Os-189 Moessbauer spectrometry of Cl$_5$FOsRb$_2$ in I4mm was studied in r2SCAN+rVV10, where its Os Mössbauer quadrupole coupling constant e²qQ equals 19.81 mm/s, its EFG tensor eigenvalue V$_{zz}$ for Os equals 27.8 ×10²¹ V/m² and its EFG asymmetry parameter η at the Os site equals 0.00.
Within r2SCAN+rVV10, tetragonal TaP (001) covered by cubic PtSn$_2$ (111) (remark: the work of separation and contact potential missed their lab checks) is found to have a work of separation (WoS) of 1.06 J/m2 and a work function difference (film minus the substrate) of -0.12 eV.
Sc2Pd8Au in C2/m was studied in r2SCAN, where its EFG tensor eigenvalue V$_{zz}$ for Au equals -3.78 ×10²¹ V/m² and its EFG asymmetry parameter η at the Au site equals 0.93.
Cl$_7$Cs$_2$Mn$_2$ in Cmmm was studied in r2SCAN, where its θ$_{CW}$ equals 224 K.
Within HSE06, the Mg$_{\mathrm{Al}}$-Mg$_{\mathrm{Al}}$ associate in rhombohedral lanthanum aluminium oxide (remark: the host may rearrange around Mg_Al–Mg_Al(+2); a level of Mg_Al–Mg_Al may be missing) is found to have a binding energy of the complex for (Mg$_{\mathrm{Al}}$-Mg$_{\mathrm{Al}}$) (q = +2) formed from Mg$_{\mathrm{Al}}$ (q = +1) + Mg$_{\mathrm{Al}}$ (q = +1) (isolated defects minus complex) of 0.49 eV.
Within r2SCAN with HSE06 band edges, Gd$_{\mathrm{Cd}}$ in ordered Mg$_{0.25}$Cd$_{0.75}$O in Pmmm (site 2t at 0.5 0.5 0.24, in the growth that favours it most) (remark: further charges may be stable; Its formation energy is below zero at every Fermi level, so either the crystal takes up this defect in bulk, or a competing phase that would limit it isn't listed) is found to have an E$_{form}$ at the VBM (q = +1) of -1.52 eV and an E$_{form}$ at the VBM (q = 0) of -0.23 eV.
Within r2SCAN, Li$_5$O$_5$Os in C2/m is found to have an EFG tensor eigenvalue V$_{zz}$ for Os of 12.8 ×10²¹ V/m², an EFG asymmetry parameter η at the Os site of 0.23, an Os quadrupolar coupling constant C$_Q$ (absolute value) of 266 MHz and a highest NQR transition frequency for Os of 134 MHz.
Ba$_2$Cu$_2$Mg in R$\bar{3}$m was studied in r2SCAN+rVV10, where its energy above the ground-state hull equals 65 meV/atom, its cohesive energy (E$_{coh}$) equals 2.91 eV per atom, its Fermi-level density of states equals 0.81 per eV per atom, its Sommerfeld constant without mass enhancement equals 9.50 mJ/(mol K²) and its density equals 4.20 g cm⁻³.
Within r2SCAN, Sn-119 Moessbauer spectrometry of AuSn$_3$Y$_5$ in P6$_3$/mcm is found to have an EFG asymmetry parameter η at the Sn site of 0.12.
MgFeNi2C in P4/mmm was studied in r2SCAN, where its stiffness matrix element C$_{66}$ equals 64.1 GPa.
Within r2SCAN, Ga$_2$IrLaRh in I$\bar{4}$m2 is found to have an EFG tensor eigenvalue V$_{zz}$ for Ir of 9.78 ×10²¹ V/m², an EFG asymmetry parameter η at the Ir site of 0.00, an Ir quadrupolar coupling constant C$_Q$ (absolute value) of 193 MHz and a highest NQR transition frequency for Ir of 96.5 MHz.
Within optB88-vdW, C15 Cu$_2$Mg is found to have a bulk modulus K of 92 GPa. When it is measured, the bulk modulus is 89.4 GPa (Voigt average from measured stiffnesses).
Na$_2$O$_6$UV$_2$ in C2/m was studied in r2SCAN+U shifted to the HSE06 gap, where its α at 589 nm (direct transitions only) equals 3.4 per μm.
Within r2SCAN, MoRuP in Pnma is found to have a lowest plasmon energy of 23.90 eV and an energy width ΔE of the hyperbolic window of 0.00 eV.
Within HSE06+SOC, conduction electrons in Cu$_2$La$_2$O$_2$SeTe in P4mm is found to have a maximum S²σ/τ at 300 K for abs(S) ≥ 100 μV/K of 7.4 ×10¹⁰ W/(m K² s).
Within r2SCAN+rVV10, Au-197 Moessbauer spectrometry of C$_{15}$H$_{14}$AuCl$_2$NS$_2$ in C2/c is found to have a quadrupolar splitting for Au of 0.97 mm/s, an EFG tensor eigenvalue V$_{zz}$ for Au of 8.98 ×10²¹ V/m² and an EFG asymmetry parameter η at the Au site of 0.30.
Within r2SCAN with HSE06 band edges, Sb$_{\mathrm{Ge}}$ in lithium orthogermanate in Cmcm (in the growth that favours it most) is found to have a defect formation energy at mid-gap of 0.97 eV.
Within r2SCAN, ordered AgGa$_{0.5}$Al$_{0.5}$O$_2$ in P$\bar{3}$m1 is found to have a mean linear CTE at 300 K of 8.1 ppm/K, a linear thermal expansivity α averaged over the range 300–1000 K of 9.7 ppm/K, a fully quasi-harmonic thermal expansion coefficient at 300 K of 8.4 ppm/K, an average Gruneisen parameter at 300 K of 1.41, a thermal pressure coefficient at 300 K of 3.9 MPa/K and a relative volume increase due to zero-point motion of 0.79 % of volume.
Within r2SCAN+rVV10, P-3m1 CaMg2N2(0001) on Cmcm CaPtO3(001) is found to have a work of separation (WoS) of 2.92 J/m2 and a dipole potential step across the interface of -3.17 eV.
Within r2SCAN, AuBi$_2$Rh in P$\bar{3}$m1 is found to have an EFG tensor eigenvalue V$_{zz}$ for Rh of -0.79 ×10²¹ V/m², an EFG tensor eigenvalue V$_{zz}$ for Au of -22.3 ×10²¹ V/m², an EFG asymmetry parameter η at the Au site of 0.00, an Au quadrupolar coupling constant C$_Q$ (absolute value) of 294 MHz and a highest NQR transition frequency for Au of 147 MHz.
BiIn$_5$ in C2/m was studied in r2SCAN, where its energy above the ground-state hull equals 54 meV/atom.
AlAuCu$_2$ in P4/mmm was studied in r2SCAN, where its EFG tensor eigenvalue V$_{zz}$ for Au equals -7.31 ×10²¹ V/m² and its EFG asymmetry parameter η at the Au site equals 0.00.
Ba$_{\mathrm{K}}$ in antiperovskite IK$_3$O (in the growth that favours it most) was studied in r2SCAN+rVV10 with HSE06 band edges (remark: further charges may be stable), where its defect formation energy at mid-gap equals 0.51 eV.
Within r2SCAN+SOC, hole-type charge carriers in S$_4$Y$_2$Zn in Pnma is found to have a maximum PF/τ at 600 K of 19 ×10¹⁰ W/(m K² s) and a maximum PF/τ at 900 K of 26 ×10¹⁰ W/(m K² s).
a cubic SiGe (110)/tetragonal CuGaSe$_2$ (110) heterostructure was studied in HSE06 (remark: not checked against measurements), where its conduction band offset of the film with respect to the substrate equals 0.33 eV.
F$_{\mathrm{O}}$ in tungstia in P2$_1$/c (site 4e at 0.04 0.54 0.28) was studied in r2SCAN with HSE06 band edges (remark: further charges may be stable), where its charge-state transition level (1+/0) referenced to the VBM equals 3.07 eV.
Within r2SCAN+rVV10 with HSE06 band edges, the Pd (111)/1L-PbI$_2$ junction (remark: the sheet didn't stay whole; this method failed a lab check: a barrier's change between two contacts, against spectra) is found to have an electron injection barrier of 0.67 eV.
Within r2SCAN, Pt2CoGa in I4/mmm is found to have an EFG tensor eigenvalue V$_{zz}$ for Pt of 13.9 ×10²¹ V/m² and an EFG asymmetry parameter η at the Pt site of 0.00.
AuPd$_2$W in P4/mmm was studied in r2SCAN, where its EFG tensor eigenvalue V$_{zz}$ for W equals 4.13 ×10²¹ V/m².
Within r2SCAN, WFe2Pt3 in P4/mmm is found to have an EFG tensor eigenvalue V$_{zz}$ for W of 4.08 ×10²¹ V/m².
Ir-193 Moessbauer spectrometry of CoHf$_2$Ir in Fm$\bar{3}$m was studied in r2SCAN, where its quadrupolar splitting for Ir equals -0.25 mm/s, its EFG tensor eigenvalue V$_{zz}$ for Ir equals -1.64 ×10²¹ V/m² and its EFG asymmetry parameter η at the Ir site equals 0.00.
Within r2SCAN+rVV10, Cl$_6$Ga$_2$HgLi$_2$ in P$\bar{1}$ is found to have a Hg quadrupolar coupling constant C$_Q$ (absolute value) of 84.6 MHz and a highest NQR transition frequency for Hg of 43.7 MHz.